ZnPb3Se4 (Pm-3m) / HSE06 / bulk modulus 53 GPa
NbNi9Si2 (P4/mmm), Ag substituting for Ni (site 1 of 4), 1 in 36 / PET-OMat-S (machine-learned potential) / substitution energy 2.2 eV
ZrAuGe2 (P4/mmm) / r2SCAN / lattice parameter along the a axis 4.340 Å / c-axis length 3.793 Å
Pt-Ag-Au-Cu compound Pt₆AgAu₃Cu₄ (P1) / PBEsol / formation enthalpy 0.0 eV/atom
Pt-Ni-Al compound Pt₃Ni₂Al₃ (P4mm) / PBEsol / calculated band gap 0.0 eV
chromium aluminum selenide (CrAlSe₃) (Cmc2₁), neutral Cr interstitial (Crᵢ), 30 atoms per supercell / HSE06 / calculated HOMO-LUMO energy gap ΔE_HL 0.250 eV / total spin magnetic moment of the cell 24 μB / maximum atom-resolved spin moment 3.771 μB
Ca3Mg2Au3 (P63/mcm), neutral Au-on-Mg antisite, 32-atom cell, from the pure elements / PET-OMat-S (machine-learned potential) / energy of formation -0.3 eV
molybdenum telluride (MoTe₂), Nb incorporated on the Mo sublattice (Nb_Mo) in a sheet, on 1 of 12 sublattice sites / HSE06 (remark: doubtful: the k-mesh, or the interpolation on it, may be too coarse) / calculated widest band gap in the vicinity of the Fermi level 1.276 eV
CaMg6Cu6 (C2/m), neutral Mg vacancy (site 3 of 3), 26-atom cell / HSE06 / N(E) within ~0.4 eV of E_F 0.335 states/eV per atom
TiIr2Ga (I4/mmm), neutral Ir-on-Ga antisite, 32-atom cell, from the pure elements / PET-MAD-S 1.6 (machine-learned potential) / energy of formation 1.3 eV
Zr3Ti3Sn2 (Pm) / r2SCAN / density ρ 6.690 g cm⁻³ / mean nearest-neighbour (NN) spacing 2.921 Å / lattice parameter along the a axis 5.588 Å / unit-cell edge length b 4.913 Å / c-axis length 5.919 Å / β angle of the conventional unit cell 90.54 degrees
Ba₆RuOsN₆O (R3) / SevenNet-0 (machine-learned potential) / bulk modulus 35 GPa